Calculated properties

diamond cubic silicon, point defect Ge_i, net spin moment: 0 μB for charge +2, 1 μB for charge +1 | DD-r²SCAN (remark: one charge is never the lowest (negative U)) | total mass-weighted distortion ΔQ (+2/+1): 3.52 amu^½ Å | maximum atomic displacement between charge states +2 and +1: 0.38 angstrom
zinc-blende Si0.5Ge0.5, (F_i–V_Si) defect complex, atomically ordered alloy, net magnetization 2 μB/cell (q = -1), 1 μB/cell (q = -2) | HSE06 (remark: the same atoms are lower as another defect; the spin is unsure) | total mass-weighted distortion ΔQ (-1/-2): 2.72 amu^½ Å | maximum atomic displacement between charge states -1 and -2: 0.30 angstrom
β-silicon nitride in P6_3/m, no. 176, (V_N–Ge_Si) defect complex, 3-fold Si-coordinated N site, mean distance 1.74 Å, total magnetic moment 1 μB for q = -2 and 0 μB for q = -3, metastable configuration for q = -2 | DD-r²SCAN (remark: it has rearranged away from the named sites) | total mass-weighted distortion ΔQ (-2/-3): 2.70 amu^½ Å | maximum atomic displacement between charge states -2 and -3: 0.27 angstrom
HfO2 in Pca21, F on O's site, on the O site with 3 Hf neighbours at a mean 2.10 Å, net spin 0 μB at charge +1 and 1 μB at charge 0 | HSE06 (remark: one charge is never the lowest (negative U)) | total mass-weighted distortion ΔQ (+1/0): 2.84 amu^½ Å | maximum atomic displacement between charge states +1 and 0: 0.23 angstrom
wurtzite AlN in P63mc, Hg on Al's site, net spin 1 μB at charge 0 and 0 μB at charge -1 | HISS | total mass-weighted distortion ΔQ (0/-1): 2.37 amu^½ Å | maximum atomic displacement between charge states 0 and -1: 0.15 angstrom
low quartz (silicon dioxide), (H_i–F_i) defect complex, total magnetic moment 1 μB for q = +1 and 0 μB for q = 0, metastable configuration at q = 0 | HISS | total mass-weighted distortion ΔQ (+1/0): 2.27 amu^½ Å | maximum atomic displacement between charge states +1 and 0: 0.20 angstrom
ordered Hf0.5Zr0.5O2 in Pc, no. 7, point defect Cu_Hf, total magnetic moment 3 μB for q = +2 and 4 μB for q = +1, metastable configuration at q = +1 | HISS (remark: the same atoms are lower as another defect; one charge is never the lowest (negative U)) | total mass-weighted distortion ΔQ (+2/+1): 2.97 amu^½ Å | maximum atomic displacement between charge states +2 and +1: 0.26 angstrom
InGaZnO4 (IGZO) in P2/m, no. 10, point defect N_O, ordered cations, at the O site with nearest neighbours 3 In + 1 Zn (d_avg = 2.12 Å), spin moment 0 μB in the +5 charge state and 1 μB in the +4 charge state | DD-r²SCAN (remark: it has rearranged away from the named sites; an unsure charge correction) | total mass-weighted distortion ΔQ (+5/+4): 3.66 amu^½ Å | maximum atomic displacement between charge states +5 and +4: 0.16 angstrom